First-principles data

r²SCAN predicts that Lu on Hf's site in HfO2 (space group Pca21) (net spin 2 μB at charge +1 and 1 μB at charge 0) (remark: the same atoms are lower as another defect; one charge would lose its carrier to a band; from an extrapolated curve; such values missed their lab check) has a ΔE_rel at q = +1, initial geometry q = 0 of 0.53 eV and a Huang–Rhys factor on the q = +1 potential energy surface, starting from the q = 0 structure of 16.